Calculated properties

PET-OMat-S (machine-learned potential) run on MoS2, 2D slab, uniaxial Δa/a0 = +1.5%, with a the shortest lattice vector finished: ΔE vs. the undeformed cell = 2.256 meV/atom, uniaxial stress (tension positive) = 1.616 N/m
vdW-DF-C09 run on NiAs-type PdBi, at the lattice parameters of PdTe finished: density of electronic states g(E) within roughly 0.2 eV on either side of the Fermi level = 0.434 states/eV per atom, average electron speed at the Fermi level = 8.961 10⁵ m/s
PET-OMAD-S (machine-learned potential) run on monoclinic Cd3MgTe2Se2 (Pm) finished: lowest zone-centre optic mode frequency (negative when imaginary) = 27.05 cm^-1
PBE run on orthorhombic W2Mg3 (Fmmm), at the lattice parameters of W2Al3 finished: density of electronic states g(E) within roughly 0.2 eV on either side of the Fermi level = 0.429 states/eV per atom